First-principles data

Pd₆SiGe₂ [P6̄] | PET-OMAD-S (machine-learned potential) | bulk elastic modulus 169 GPa
ZrMo₃Te₈ [Pm], In(Mo) (site 2 of 3), 1 in 6 | LDA (remark: doubtful: it includes the strain energy of another functional's geometry) | substitutional energy 1.32 eV